| compound | symmetry | method | remark | result | lab value |
|---|---|---|---|---|---|
| tetragonal As$_2$CuGa$_3$Se$_2$ | P$\bar{4}$m2 | HSE06+D3 | - | calculated direct gap E$_g$^dir 1.16 eV; calculated E$_g$ (with SOC) 1.08 eV; mass per unit volume 5.57 g/cm^3; energy above the lowest-energy combination of other phases 12 meV atom⁻¹ | - |
| triclinic CuLa$_2$O$_{16}$TlW$_4$ | P1 | DFT-HSE06 | - | calculated direct gap E$_g$^dir 3.29 eV; calculated E$_g$ (with SOC) 3.16 eV; mass per unit volume 7.33 g/cm^3; energy above the lowest-energy combination of other phases 36 meV atom⁻¹ | - |
| monoclinic LaNaNbO$_6$Sc | C2/m | DFT-HSE06 | - | calculated direct gap E$_g$^dir 4.75 eV; mass per unit volume 5.19 g/cm^3; energy above the lowest-energy combination of other phases -10 meV atom⁻¹ | - |
| Sr2CdWO6 | P21/c | DFT-HSE06 | - | calculated direct gap E$_g$^dir 4.76 eV; calculated E$_g$ (with SOC) 4.56 eV | - |
| Cu2BeGeSe4 | I-42m | HSE06+D3 | - | calculated direct gap E$_g$^dir 0.99 eV; calculated E$_g$ (with SOC) 0.80 eV; mass per unit volume 5.57 g/cm^3; energy above the lowest-energy combination of other phases 20 meV atom⁻¹ | - |
| C4H4N8 | P21/c | DFT-HSE06 | - | calculated direct gap E$_g$^dir 3.29 eV | - |
| TbGa3(BO3)4 | R32 | DFT-HSE06 | 4f levels left out | calculated direct gap E$_g$^dir 6.98 eV; calculated E$_g$ (with SOC) 6.70 eV | - |
| BiMoO4 | Pnna | DFT-HSE06 | - | calculated direct gap E$_g$^dir 0.58 eV | - |
| alpha-aluminum(III) oxide | - | DFT-HSE06 | - | calculated direct gap E$_g$^dir 8.16 eV; mass per unit volume 4.00 g/cm^3; energy above the lowest-energy combination of other phases -342 meV atom⁻¹ | band gap 8.8 eV (α, direct), density 3.9 g/cm³ (corundum, sapphire) |
| zinc-blende cadmium monosulfide | - | DFT-HSE06 | - | calculated direct gap E$_g$^dir 2.11 eV; calculated E$_g$ (with SOC) 2.08 eV | band gap 2.42 eV (sphalerite, 298 K) |
| orthorhombic GdIS | Pmmn | DFT-HSE06 | - | calculated direct gap E$_g$^dir 3.58 eV | - |
| tetragonal CaFeHP | P4/nmm | DFT-HSE06 | - | calculated direct gap E$_g$^dir 1.14 eV | - |
| Ga2AlAsTe3 | Pc | DFT-HSE06 | - | calculated direct gap E$_g$^dir 1.07 eV; calculated E$_g$ (with SOC) 0.92 eV | - |
| orthorhombic ClCs$_3$O | Pnma | DFT-HSE06 | - | calculated direct gap E$_g$^dir 3.08 eV | - |
| Sb2OS2 | P-1 | HSE06+D3 | - | calculated direct gap E$_g$^dir 1.78 eV; calculated E$_g$ (with SOC) 1.74 eV; mass per unit volume 5.20 g/cm^3; energy above the lowest-energy combination of other phases -3 meV atom⁻¹ | density 4.5 g/cm³ (kermesite) |
| cubic CaH$_6$NaRh | F$\bar{4}$3m | DFT-HSE06 | - | calculated direct gap E$_g$^dir 4.75 eV | - |
| trigonal Ba$_3$N$_2$O$_{12}$Si$_6$ | P$\bar{3}$ | DFT-HSE06 | - | calculated direct gap E$_g$^dir 6.61 eV | - |
| orthorhombic Ag$_2$HgS$_3$SeSi | Pmn2$_1$ | DFT-HSE06 | - | calculated direct gap E$_g$^dir 1.39 eV | - |
| tetragonal gadolinium chromate(V) | I4$_1$/amd | DFT-HSE06 | - | calculated direct gap E$_g$^dir 1.82 eV | - |
| orthorhombic La2CoO4 | Cmce | DFT-HSE06 | - | calculated direct gap E$_g$^dir 3.52 eV; mass per unit volume 6.87 g/cm^3; energy above the lowest-energy combination of other phases 41 meV atom⁻¹ | - |
| AgAlTeS | Cc | DFT-HSE06 | - | calculated direct gap E$_g$^dir 2.43 eV; calculated E$_g$ (with SOC) 2.37 eV | - |
| cubic ordered Mg$_{0.75}$Hg$_{0.25}$Te | P$\bar{4}$3m | DFT-HSE06 | - | calculated direct gap E$_g$^dir 1.95 eV; calculated E$_g$ (with SOC) 1.66 eV | - |
| triclinic AgCl$_8$Hg$_3$ | P$\bar{1}$ | DFT-HSE06 | - | calculated direct gap E$_g$^dir 1.69 eV; calculated E$_g$ (with SOC) 1.63 eV | - |
| rhombohedral Bi2Se3 | R-3m | DFT-HSE06 | - | calculated direct gap E$_g$^dir 0.69 eV; calculated E$_g$ (with SOC) 0.10 eV | band gap 0.27 eV (tetradymite, 298 K) |